Task: estimate the r2SCAN result for Mg6Rh5Zn [Immm].
Answer: CIE L* 84, CIE 1976 a* coordinate -2, b* (CIELAB color) 7 and metric chroma C*_ab 7

Q: What does r2SCAN give for intermetallic Sc3Cu2Cd [P4/mmm]?
A: The CIE L* is 70, the CIE 1976 a* coordinate is 3, the b* (CIELAB color) is 3 and the metric chroma C*_ab is 5.